Computed values

compound & symmetry & system & functional & remark & result \\
\hline
monoclinic HfO2(010) between Pt(111) electrodes & - & O atom (bonded to 3 Hf at 2.04 to 2.08 Å; 3.8 Å into the monoclinic HfO2(010) from the electrode's outer plane) in a stack & PBEsol ΔSCF on r2SCAN geometries & atoms' shifts narrowly missed their lab check; one small model of the interface; the shift's zero is unsure by a few tenths of an eV & O 1s core-electron binding energy shift (ΔCEBE), zeroed at the mean 3 to 5.5 Å from the metal in the monoclinic HfO$_2$(010) layer -0.29 eV; initial-state contribution to the O 1s core-level shift relative to the mean line position 3 to 5.5 Å from the metal in monoclinic HfO$_2$(010) -0.28 eV; final-state contribution to the O 1s core-level shift relative to the mean line 3 to 5.5 Å from the metal in monoclinic HfO$_2$(010) -0.01 eV \\
gas-phase abstraction pathway from RuOF$_4$ + CH$_3$ to RuOF$_3$ + CH$_3$F & - & - & PBE0-D3(BJ)//ωB97X-D3(BJ) & the same calculation in ωB97M-V missed its lab check on transition metals' reaction enthalpies & enthalpy of reaction at 298 K -177.6 kJ/mol \\
(0001) surface of β-Si$_3$N$_4$ with 6.0 OH and 6.0 NH groups per square nanometre & - & reaction C3H9Si* + H2 → C3H10Si + H* at a full inhibitor layer of (dimethylamino)trimethylsilane (bound by SiMe3(NMe2) + H* → SiC3H9* + C2H7N; 2.0 per nm²), 1.50 nm² surface unit cell & ωB97M-V//r2SCAN+rVV10 & r2SCAN+rVV10 missed its lab check on layers' densities and losses; the slab has a lower form & barrier height measured from the adsorbed state 2.78 eV; transition-state energy relative to the separated reactants 2.74 eV; reaction energy before product desorption, relative to the separated reactants 0.98 eV; reaction energy to the fully separated products, referenced to the separated reactants 1.49 eV; ΔE$_{des}$ (gaseous product) 0.51 eV \\
neutral Sc atom interacting with a neutral Cu atom in vacuum & - & lowest electronic state identified & scalar-relativistic r2SCAN & - & E$_{HOMO}$ at R = 0.5 Å -4.72 eV; E$_{HOMO}$ at R = 0.6 Å -3.78 eV; E$_{HOMO}$ at R = 0.7 Å -3.69 eV; E$_{HOMO}$ at R = 0.8 Å -3.74 eV; E$_{HOMO}$ at R = 0.9 Å -3.78 eV; E$_{HOMO}$ at R = 1 Å -3.78 eV \\
monoclinic hafnia & P2$_1$/c & hafnium-site cobalt, charge +2, spin 3/2, about C1 symmetry, nucleus: Co with 6 O at 1.84 to 1.97 Å, part of the defect and with the most spin & HSE & transition-metal guests' couplings missed their lab check; a lower, rearranged state exists; the ground state is unsure; the orbital term is left out, and may be large & ⁵⁹Co HFC principal value A$_{ii}$ of least magnitude 12.3 MHz; intermediate-magnitude principal value of the ⁵⁹Co hyperfine tensor 13.7 MHz; largest-magnitude ⁵⁹Co principal HFCC A$_{ii}$ -180 MHz; core contribution to the ⁵⁹Co Fermi-contact hyperfine constant -95.1 MHz \\
CH$_3$NH* → CH$_3$* + NH* on Si-terminated tetragonal MoSi$_2$(112) & - & - & harmonic transition-state theory on r2SCAN+rVV10//rev-vdW-DF2 & the same calculation in rev-vdW-DF2 missed its lab check on barriers & base-10 logarithm of the forward reaction rate constant in s⁻¹ at 200 °C -9.8; base-10 logarithm of the forward reaction rate constant in s⁻¹ at 300 °C -5.8; base-10 logarithm of the forward reaction rate constant in s⁻¹ at 400 °C -2.9; 300 °C reverse rate constant per site at unit coverages, log10(k/s⁻¹) -13.4 \\
α-quartz silicon dioxide & - & oxygen-site nitrogen paired with oxygen-site carbon, charge 0, spin 1/2, about C1 symmetry, nucleus: Si with 3 O at 1.62 to 1.64 Å and 1 C at 1.86 Å, 1.86 Å from the atom with the most spin & PBEsol on HSE06 geometries & the isotropic part lacks core polarization & isotropic ²⁹Si hyperfine parameter A$_{iso}$ 35.9 MHz; silicon-29 dipolar hyperfine coupling constant (A∥ − A$_{iso}$)/2 -1.69 MHz \\
(Li, V) co-doped layered hexagonal AlN with 4.17% Li and 4.17% V on the cation sites, layers held flat & - & fully relaxed Al$_{44}$Li$_2$V$_2$N$_{48}$ supercell, one special quasi-random structure & DFT-LDA & not checked against measurements & energy above the wurtzite phase 122.0 meV per formula unit \\